First-principles data

α-cristobalite SiO2(101) with 4.9 single silanols per nm², band of the rock of CH3 bonded to C (mixed with the C-C stretch of CH3 bonded to C; the 3rd highest in wavenumber of 3 such; one mode per cell) at the reacting site after the step O-H* + SiMe3(NEt2) → O-SiMe2(NEt2)* + CH4, 1.6 nm² cell by PBEsol (remark: not checked against measurements; the product may have lower forms; rough, from few k-points) => absolute IR intensity A per cell (E ∥ surface, both directions summed) 3.8 km/mol
chlorinated rutile TiO2(110), with 2.6 terminal Cl and 2.6 bridging Cl per nm², surface Ti atom (bonded to 5 O, and to F of the adsorbate; 2.4 Å below the adsorbate-free surface's top heavy atom) beside reacted F2 (split into 2 × F (on Ti)), at a coverage of 0.87/nm² by r2SCAN on r2SCAN+rVV10 geometries (remark: other products may be lower) => initial-state Bader charge of Ti (no core hole) 2.32 e, Bader charge on Ti in the core-hole state, including the charge of the hole 2.12 e
polar orthorhombic HfO2 in No. 29, F-Si pair (F_O–Si_Hf), charge +1, at a 3-fold site of O, C1 symmetry, local vibrational mode: the 2nd highest of 3, mainly a stretch of O-Si by r2SCAN (remark: its lab check passed, but had no case like this) => ν_harm 924 cm-1, harmonic frequency with the defect's ²⁸Si replaced by ³⁰Si 913 cm-1, harmonic wavenumber after ¹⁶O → ¹⁸O isotopic substitution of one oxygen atom 1.63 Å from the defect's silicon 903 cm-1
ZnInGaO4 in No. 160, Ce replacing In, orientationally averaged, ordered configuration, +1 charge state, without scattering by free carriers by PBEsol (partly with r2SCAN force constants) + T-matrix and Boltzmann transport (remark: the same calculation in r2SCAN missed its lab check on dopants that give free carriers; the defect's scattering is probably a little low; the real, disordered material conducts heat much less well) => defect concentration for a 10% reduction in lattice thermal conductivity at room temperature 1.5e+20 cm⁻³
wet-etch reaction in which aqueous F⁻ breaks the Si-Si bond of silicon modeled as a SiH(SiH3)2-SiH3 cluster, 3 additional explicit water molecules, 1 M etchant, associative mechanism by r2SCAN-D4/SMD//B3LYP-D4 (remark: this method missed its lab check; no saddle was found, so a constrained structure stands in for it; in ωB97M-V/SMD it lies below a neighboring minimum, so is no barrier from that side) => G(TS1) − G(separated reactants) for Si–F formation at 25 °C 59.5 kJ mol⁻¹, G_rel of the second TS (Si–Si bond rupture, 25 °C, zero at the isolated reactants) 112.8 kJ mol⁻¹
rhombohedral Bi2Se3 in R-3m, Mo on Bi's site by HSE06 (remark: spin-orbit coupling matters here, and is left out; less sure for a partly filled d or f shell; this method missed its lab check) => donor level (0/+) above Ev 0.13 eV, donor level (0/+) below Ec 0.70 eV
Ge(111) with one H bonded to every outermost Ge atom, etch step (*Ge)3GeCl + H2O(g) → (*Ge)2GeCl(OH) + *GeH (H2O breaking the Ge-Ge back bond), 1.25 nm^2 surface supercell by RPBE//r2SCAN+rVV10 (remark: not checked against measurements) => pre-reaction adsorption energy, negative for a bound state -0.02 eV, energy change from the separated reactants to the product 1.31 eV
hydrogen interstitial (H_i) in a-In-Hf-Zn-O with In:Hf:Zn = 3:1:2, 145-atom supercell, sample 3, EF at the CBM, referenced to ½H2 by r2SCAN (remark: a learned potential made the glass; the activation energy is too high, to judge by measurements on In-Ga-Zn oxides) => formation plus migration energy for long-range diffusion, from the lowest-energy site, charge state +1 0.17 eV